Calculated properties

compound & case & theory & remark & thermochemical threshold energy at 0 K [eV] \\
\hline
electron ionization of gaseous Si(NH$_2$)$_3$ with neutral loss of Si(NH$_2$)$_2$ to leave NH$_2$⁺ and 2 free electrons & - & ωB97M-V//ωB97X-D3(BJ) & not checked against measurements & 13.38 \\
CoCl$_2$⁺ + PH$_3$ + 2e⁻ channel in electron ionization of gas-phase CoCl$_2$(PH$_3$) & - & PBE0-D3(BJ)//ωB97X-D3(BJ) & not checked against measurements & 11.15 \\
gas-phase DEA reaction CrOBr$_3$ + e⁻ → CrOBr$_2$⁻ + Br & - & B2GP-PLYP-D3(BJ)//ωB97X-D3(BJ) & not checked against measurements; spin-contaminated & -1.38 \\
gas-phase dissociative ionization e⁻ + CH2tBu → CH3C(CH)(CH3)2⁺ (rearranged) + H + 2 e⁻ & parent molecule: neopentyl radical & B2GP-PLYP-D3(BJ)//ωB97X-D3(BJ) & not checked against measurements & 9.72 \\
the gas-phase dissociative electron attachment e⁻ + SiPh(OMe) → Si(OMe)⁻ + Ph & - & r²SCAN-D4//ωB97X-D3(BJ) & not checked against measurements & 2.79 \\
the gas-phase ion-pair formation e⁻ + InMe(NH2) → InMe⁺ + NH2⁻ + e⁻ & - & r²SCAN-D4//ωB97X-D3(BJ) & not checked against measurements & 8.39 \\
gas-phase electron-impact dissociative ionization e + NFBr$_2$ → NFBr⁺ + Br + 2e & - & PBE0-D3(BJ)//ωB97X-D3(BJ) & not checked against measurements & 11.54 \\
gas-phase electron-impact dissociative ionization TaF$_4$(OH) + e⁻ → F⁺ + TaF$_3$(OH) + 2e⁻ & - & ωB97M-V//ωB97X-D3(BJ) & not checked against measurements & 23.43 \\
the gas-phase dissociative electron attachment e⁻ + InMe(dmae) → InMe⁻ + dmae & dmae: 2-dimethylaminoethoxo & r²SCAN-D4//ωB97X-D3(BJ) & not checked against measurements & 1.95 \\
gas-phase dissociative ionization e⁻ + PhNO2 → C6H4NO2 (SMILES O=[N+]([O-])c1[c]cccc1) + H⁺ + 2 e⁻ & parent molecule: nitrobenzene & B2GP-PLYP-D3(BJ)//ωB97X-D3(BJ) & this method's mean absolute error is over its lab check's limit & 18.48 \\
electron-attachment-induced cleavage of vapor-phase GaCl$_2$(NSi$_2$H$_6$) into neutral GaCl(NSi$_2$H$_6$) and the atomic chlorine anion & - & PBE0-D3(BJ)//ωB97X-D3(BJ) & not checked against measurements & 0.69 \\
reaction MoO$_2$Cl$_2$(py)(g) + e⁻ → MoO$_2$Cl$_2$⁻(g) + C5H5N(g) & py: pyridine & B2GP-PLYP-D3(BJ)//ωB97X-D3(BJ) & not checked against measurements & -1.49 \\
gas-phase electron-impact dissociative ionization RuO$_3$F + e⁻ → O⁺ + RuO$_2$F + 2e⁻ & - & ωB97M-V//ωB97X-D3(BJ) & not checked against measurements & 16.65 \\
gas-phase ion-pair formation e⁻ + SeCl(NEtMe) → Se(NEtMe)⁺ + Cl⁻ + e⁻ & - & PBE0-D3(BJ)//ωB97X-D3(BJ) & not checked against measurements & 6.70 \\
gas-phase ion-pair formation e⁻ + IrCp(PMe3) → IrCp⁻ + PMe3⁺ + e⁻ & - & PBE0-D3(BJ)//ωB97X-D3(BJ) & not checked against measurements & 9.47 \\
the gas-phase dissociative electron attachment e⁻ + NbF3Cl2 → NbF2Cl2 + F⁻ & - & r²SCAN-D4//ωB97X-D3(BJ) & not checked against measurements & 1.84 \\